{"formula": "slab of Ge(111) whose top-layer atoms are each capped with one H", "case": "etch step (*Ge)3GeF + HF(g) → (*Ge)2GeF2 + *GeH (HF breaking the Ge-Ge back bond), lateral cell size: 1.25 nm²", "xc": "HSE06-D3(BJ)//r²SCAN+rVV10", "remark": "its k-points omit Γ, so the gap may be too wide", "theoretical initial thin-slab band gap including surface states [eV]": 1.81, "pre-reaction highest occupied energy level of the slab with respect to vacuum [eV]": -5.18, "energy of the lowest unoccupied state of the initial slab, referenced to vacuum [eV]": -3.36, "theoretical gap between the highest occupied and lowest unoccupied levels of the thin slab at the TS, including surface states [eV]": 1.77, "theoretical electronic gap of the thin slab model with surface-bound products, counting surface states [eV]": 1.89}
{"formula": "α-cristobalite SiO2(101) surface with a coverage of 4.9 F/nm²", "case": "etch step (*O)2SiF2 + CF2(g) → (*O)SiF2-CF2-*O (CF2 inserting into the Si-O back bond; once the site has reacted with 1 HF), lateral cell size: 1.63 nm²", "xc": "HSE06-D3(BJ)//r²SCAN+rVV10", "theoretical initial thin-slab band gap including surface states [eV]": 8.18, "pre-reaction highest occupied energy level of the slab with respect to vacuum [eV]": -10.2, "energy of the lowest unoccupied state of the initial slab, referenced to vacuum [eV]": -2.02, "theoretical gap between the highest occupied and lowest unoccupied levels of the thin slab at the TS, including surface states [eV]": 7.58, "theoretical electronic gap of the thin slab model with surface-bound products, counting surface states [eV]": 7.96}
{"formula": "slab of Si(111) whose top-layer atoms are each capped with one H", "case": "etch step (*Si)GeH(OH)2 + HF(g) + H2O(g) → *SiH + GeHF(OH)2(g) + H2O(g) (HF breaking the last Ge-Si back bond, with H2O as the proton's relay), lateral cell size: 1.15 nm²", "xc": "HSE06-D3(BJ)//r²SCAN+rVV10", "remark": "its k-points omit Γ, so the gap may be too wide", "theoretical initial thin-slab band gap including surface states [eV]": 1.85, "pre-reaction highest occupied energy level of the slab with respect to vacuum [eV]": -5.38, "energy of the lowest unoccupied state of the initial slab, referenced to vacuum [eV]": -3.52, "theoretical HOMO–LUMO gap of the thin slab after the step (including surface states, any gaseous product removed) [eV]": 1.85, "top of the slab's occupied states relative to vacuum at the end of the step, with any evolved gas removed [eV]": -5.27, "position of the slab's lowest empty electronic level after the step and loss of any gaseous product (vacuum level set to zero) [eV]": -3.42}
{"formula": "amorphous Al2O3 with a surface F coverage of 7.2 nm⁻²", "case": "etch step *AlF2 + *O + HF(g) + H2O(g) → *AlF2-F + *O-H + H2O(g) (HF splitting its H-F bond over AlF2 and O, with H2O as the proton's relay), starting site geometry: one Al bound to F (1.65 Å), F (1.72 Å), O (1.79 Å) and O (1.82 Å), cell area: 1.11 nm²", "xc": "HSE06-D3(BJ)//r²SCAN+rVV10", "remark": "one patch of a glass that a learned potential made; one site of one small amorphous model; other bonds change too; the surface is metastable, as it has a lower form", "theoretical HOMO–LUMO gap of the thin slab after the step (including surface states, any gaseous product removed) [eV]": 5.63, "top of the slab's occupied states relative to vacuum at the end of the step, with any evolved gas removed [eV]": -9.41, "position of the slab's lowest empty electronic level after the step and loss of any gaseous product (vacuum level set to zero) [eV]": -3.78}